Simulation summary

According to HSE06+D3, BaSnSb2Te5 (space group P3m1) has a magnetic moment of 0.0 μB per atom. At the GGA-PBEsol level, YNb$_2$Rh$_2$ (space group I4/mmm) shows a magnetic moment of 0.0 μB per atom. According to r2SCAN+rVV10, LuTeI (space group P3m1) has a magnetic moment of 0.0 μB per atom. According to r2SCAN+rVV10, Mn$_2$SnSeS$_3$ (space group Amm2) has a magnetic moment of 0.0 μB per atom. At the r2SCAN meta-GGA level, half-Heusler LaPtBi (space group F-43m) shows a magnetic moment of 0.0 μB per atom. At the r2SCAN meta-GGA level, RbTaB2O6 (space group Cm) shows a magnetic moment of 0.0 μB per atom. According to r2SCAN meta-GGA, hexagonal yttrium orthophosphate (space group P6$_2$22) has a magnetic moment of 0.0 μB per atom. According to r2SCAN meta-GGA, Ti$_3$Ru$_2$CuSb$_3$ (space group Imm2) has a magnetic moment of 0.0 μB per atom. At the r2SCAN+rVV10 level, NaAgSb2O6 (space group R3) shows a magnetic moment of 0.0 μB per atom. At the rev-vdW-DF2 level, BiCdO$_2$I (space group P4mm) shows a magnetic moment of 0.0 μB per atom. According to r2SCAN+rVV10, ordered Ga$_{0.2}$Al$_{0.8}$Sb (space group Imm2) has a magnetic moment of 0.0 μB per atom. At the r2SCAN meta-GGA level, BaCuP (space group P$\bar{6}$m2) shows a magnetic moment of 0.0 μB per atom. At the r2SCAN+rVV10 level, Rb2(N3)Br (space group P4/mbm) shows a magnetic moment of 0.0 μB per atom. At the GGA-PBE level, Pb$_2$InSnTe$_4$ (space group R$\bar{3}$m) shows a magnetic moment of 0.0 μB per atom. At the r2SCAN meta-GGA level, Li3Pd2Pt (space group P-62m) shows a magnetic moment of 0.0 μB per atom. According to r2SCAN meta-GGA, PmErCl$_6$ (space group P$\bar{6}$) (remark: 4f moments left out) has a magnetic moment of 0.0 μB per atom. At the r2SCAN meta-GGA level, Li2NiH4 (space group I4/mmm) shows a magnetic moment of 0.0 μB per atom. At the r2SCAN+rVV10 level, CuSb5S8 (space group P-1) shows a magnetic moment of 0.0 μB per atom. At the r2SCAN+rVV10 level, sodium trifluoroberyllate (space group P2$_1$2$_1$2$_1$) shows a magnetic moment of 0.0 μB per atom. According to GGA-PBEsol, sodium hydrogen selenide (space group Pmn2$_1$) has a magnetic moment of 0.0 μB per atom. According to HSE06+D3, HfSnTe₄ (space group Cmc2₁, No. 36) has a magnetic moment of 0.0 μB per atom. According to r2SCAN meta-GGA, Rb$_2$Pd$_3$Se$_4$ (space group Fddd) has a magnetic moment of 0.0 μB per atom. At the r2SCAN+rVV10 level, ordered K$_{1.5}$Na$_{1.5}$Sb (space group P2$_1$/m) shows a magnetic moment of 0.0 μB per atom. At the r2SCAN meta-GGA level, CeAsN (space group P4/nmm) shows a magnetic moment of 0.0 μB per atom. According to r2SCAN+rVV10, KHCl2 (space group R-3m) has a magnetic moment of 0.0 μB per atom. At the r2SCAN meta-GGA level, silicon (space group Ia$\bar{3}$) shows a magnetic moment of 0.0 μB per atom. At the r2SCAN meta-GGA level, CaTa$_3$H$_6$ (space group P$\bar{4}$m2) shows a magnetic moment of 0.0 μB per atom. At the r2SCAN meta-GGA level, Sr$_2$HgO$_2$Cl$_2$ (space group C2/m) shows a magnetic moment of 0.0 μB per atom. At the r2SCAN+rVV10 level, KNbSeBr$_4$ (space group C2) shows a magnetic moment of 0.0 μB per atom. At the r2SCAN meta-GGA level, BiNiSe$_2$ (space group P4/nmm) (remark: the magnetic order is undecided) shows a magnetic moment of 0.0 μB per atom. At the r2SCAN meta-GGA level, Tb$_2$RuPt (space group Fm$\bar{3}$m) (remark: 4f moments left out) shows a magnetic moment of 0.0 μB per atom. According to r2SCAN meta-GGA, potassium difluorophosphate (space group Pnma) has a magnetic moment of 0.0 μB per atom.